## the reaction CH3CH(CH3)OH* → CH3CH(CH2)OH* + H* on Mo(110) precovered with 10.7 O per nm², 1.12 nm² cell
rev-vdW-DF2 results
remark: this method missed its lab check on clean surfaces' barriers; the layer has a lower arrangement that the search missed; the barrier may be too high, as the path starts above the reactants' lowest state; any barrier to entering the layer is left out
apparent activation energy relative to the gas-phase reactant: 0.08 eV

## the gas-phase reaction ZnMe(OEt) → Zn(OEt) + Me
a collision-limit estimate on r²SCAN-D4//PBE0-D3(BJ) results
remark: not checked against measurements
log₁₀ of the upper-bound high-pressure-limit rate coefficient in s⁻¹ at 400 °C: -4.8

## first-order saddle point on the gas-phase protolysis pathway from SnCl2 + HI to SnClI + HCl, along the singlet reaction coordinate
ωB97X-D3(BJ) results
imaginary frequency ν‡ (absolute value): 411 1/cm
Σq_Hirshfeld (atoms of reactant 1): -0.06 e

## C_2O≡Si• center near the SiO2/3C-SiC(001) interface, 0.8 Å into the 3C-SiC from interface 1, total charge +1, reaction: Si-H + H in a bond of the channel → bare Si + H2
r2SCAN results
remark: one path at one site in one model; the bonds that change differ from those named; more than one step, with one saddle converged; only H's modes are counted; the same calculation in HSE06 missed its lab check
ZPE(TS) − ZPE(initial state), H isotope: -0.126 eV
forward-barrier shift from zero-point motion with deuterium: -0.089 eV
ΔZPE‡_rev (H): 0.061 eV
ZPE correction to the reverse activation energy (D): 0.043 eV
zero-point energy of the products minus that of the reactants, with hydrogen: -0.187 eV
ZPE correction to the reaction energy (D): -0.132 eV

## α-alumina (#167), point defect Ir_{Al}, charge -1, spin 1/2, about C1 symmetry, nucleus: O with 3 Al at 1.77 to 1.89 Å and 1 Ir at 2.20 Å, 2.2 Å from the atom with the most spin
DD-PBE0 on HSE06 geometries results
isotropic hyperfine interaction with the oxygen-17 nucleus: -103 MHz
¹⁷O dipolar hyperfine coupling T (A∥ = a_iso + 2T): -16.0 MHz
C_Q(¹⁷O): 2.22 MHz
spin density integrated over the atom's Voronoi cell: 0.099 electrons

## zinc blende GaN with Sr on 4.17% of the cation sites and Zr on 4.17% of the cation sites, stress-free, one quasi-random Ga44Sr2Zr2N48 cell
r²SCAN+rVV10 results
remark: not checked against measurements
unit-cell edge length a: 4.551 Å

## selenium-substituted monoclinic HfO2, space group P21/c, with Se on 1.56% of anion sites, fully relaxed Hf32O63Se supercell
r2SCAN results
remark: not checked against measurements
mean optical dielectric constant: 4.69

## gaseous WO(OH), name: hydroxooxotungsten
G0W0@ωB97X-D3(BJ)//ωB97X-D3(BJ) results
remark: not checked against measurements
binding energy of occupied level 7, counted from the highest, with levels of like energy grouped: 13.3 eV
binding energy of occupied level 8, counted from the highest, with levels of like energy grouped: 13.6 eV
binding energy of occupied level 9, counted from the highest, with levels of like energy grouped: 18.0 eV
binding energy of occupied level 10, counted from the highest, with levels of like energy grouped: 27.8 eV
binding energy of occupied level 11, counted from the highest, with levels of like energy grouped: 31.1 eV

## pristine (0001) facet of Co, ordered monolayer of the carboxylic acid C12H22O2 (R-COOH → RCOO* + ½ H2, R = undec-10-enyl), 4.76 molecules/nm², 1 per cell
optB88-vdW on rev-vdW-DF2 geometries results
remark: not checked against measurements; noisy by about 0.05 eV
substrate workfunction (WF) before SAM deposition: 5.24 eV

## B1-phase ZnO with Si occupying 4.17% of the cation sites and 4.17% of the cation sites vacant for charge compensation, relaxed lattice parameters and positions (zero stress), one Zn44Si2O48 SQS, no configurational averaging
r²SCAN+rVV10 results
remark: not checked against measurements
unit-cell edge length a: 4.238 Å

## monoclinic hafnium oxide, Ba_{Hf}–Ta_{Hf} pair, defect charge of -1
r2SCAN results
remark: such values missed their lab check
initial-state ΔBE(O 1s) vs. defect-free crystal (single atom at r = 3.2 Å from defect center): -0.64 eV
initial-state ΔE_B(O 1s), defective minus perfect crystal, for a single atom 3.4 Å from the defect centre (lower signed value of 2 site types there): -0.61 eV
O 1s BE shift vs. defect-free bulk in the initial-state approximation (single atom 3.4 Å from the defect centre, higher-valued of 2 environments at this distance): 0.09 eV
initial-state ΔBE(O 1s) vs. defect-free crystal (single atom at r = 3.7 Å from defect center): 0.20 eV
initial-state ΔE_B(O 1s), defective minus perfect crystal, for a single atom 3.8 Å from the defect centre (lower signed value of 2 site types there): -0.62 eV
O 1s BE shift vs. defect-free bulk in the initial-state approximation (single atom 3.8 Å from the defect centre, higher-valued of 2 environments at this distance): 0.01 eV

## amorphous In-Ga-Zn oxide (In:Ga:Zn = 5:1:6), In atom (bonded to 5 O at 2.05 to 2.29 Å), defect-free, quenched sample 6
r²SCAN with semicore states results
remark: such values missed their lab check, which had only other elements; a learned potential made the glass; the sign means little, as η is near 1
¹¹⁵In NMR quadrupolar coupling parameter C_Q: 304 MHz

## SiHI2 adsorbed on Ni/Si-terminated NiSi(111) precovered with 1.9 (EtCp) per nm², 1.54 nm² cell
r²SCAN+rVV10//rev-vdW-DF2 results
remark: the same calculation in rev-vdW-DF2 missed its lab check on clean surfaces
formation energy relative to HI(g), SiH4(g) and H2(g): -2.97 eV

## HZO (#7), W_{Hf}–Y_{Hf} pair, polar orthorhombic phase, Hf and Zr in alternate (001) planes, charge 0, spin 1/2, about C1 symmetry, nucleus: Zr with 7 O at 2.02 to 2.27 Å, 3.41 Å from the atom with the most spin
PBEsol on HSE06 geometries results
spin density integrated over the atom's Voronoi cell: 0.014 electrons

## H2 adsorbed on Al-terminated Al3Ti(110) precovered with 6.4 I per nm², periodic surface cell of 1.4 square nanometres
rev-vdW-DF2 results
remark: the layer has a lower arrangement that the search missed
net adsorbate charge (Bader partitioning of the electron density): -0.01 e
ΔΦ_ads: 0.00 eV
maximum harmonic vibrational wavenumber of the adsorbate: 4276 1/cm

## amorphous InGaZnO4 of low density (5.24 g/cm³), O atom (bonded to 1 In, 1 Ga and 1 Zn; 3.93 Å from the defect) at interstitial H (charge +1; as a hydroxyl; nearest metals Ga at 2.4 Å, Ga at 2.6 Å, In at 2.8 Å, In at 3.1 Å and Zn at 3.3 Å)
LAK on r²SCAN geometries results
remark: such values missed their lab check; a learned potential made the glass; includes a lasting rearrangement of the glass
¹⁷O QCC (C_Q): 5.28 MHz